First-principles data

Li3PSe4 [P-43m, No. 215] was studied in HSEsol, where its calculated electronic band gap equals 1.36 eV. Within r²SCAN+U, NaNi2InF8 [C2/m] is found to have a calculated density of 4.33 g/cm^3 and a ΔE vs. competing phases of 71 meV/atom.